Calculated properties

With DFT (PBE), we obtain for a V$_{P}^{0}$ center in GaAlNP (Pmm2, No. 25) (in-plane biaxial strain of -0.5%, (001)-oriented ({001} in the tetragonal setting), supercell size 32 atoms, elemental reference states) a formation enthalpy of 1.2 eV.
Calculations on a Ga$_{Al}$ center in ScAlO$_{3}$ (R32, No. 155) (substitution level 1/8) with LAK (remark: doubtful: it includes the strain energy of another functional's geometry) yield a substitution energy of 2.7 eV.
With PBE+D3, we obtain for the (11$\bar{2}$0) face of Ga$_{4}$AlSb$_{5}$ (R3m, No. 160) (4.3 Å thick layer) (remark: doubtful: it includes the strain energy of another functional's geometry) a surface formation energy of 0.6 J/m2.
Calculations on Fe4CoNi3Al8 (Pm-3m) with DFT (PBE) (remark: doubtful) yield a largest atomic spin magnetic moment of 0.523 Bohr magnetons.
Calculations on Ge substituting for C in Hf4CN3 (Pm-3m) (1 in 4) with r2SCAN meta-GGA yield an a-axis lattice constant of 4.598 Å, an avg. dopant–NN distance (6 neighbors) of 2.442 Å and a relative change in volume per atom of 3.756 %.
With DFT-LDA, we obtain for MoSeTe (P6$_{3}$mc, No. 186) a hole effective mass m$_{h}$* harmonically averaged over directions of 1.177 m_e.
With DFT (PBEsol), we obtain for the (100) face of TaMoC$_{2}$ (Imm2, No. 44) (7.4 Å thick layer) an electronic DOS in a window of about ±0.2 eV centered on the Fermi energy of 0.698 states/eV per atom.
Calculations on a V$_{Al}^{0}$ center in Ga$_{3}$AlPAs$_{3}$ (Pm, No. 6) (32-atom simulation cell) with DFT (PBEsol) (remark: doubtful: the moment doesn't fit the electron count, so bands are partly filled on this k-mesh) yield a net spin magnetic moment per cell of 1.876 Bohr magnetons and a largest atomic spin magnetic moment of 0.146 Bohr magnetons.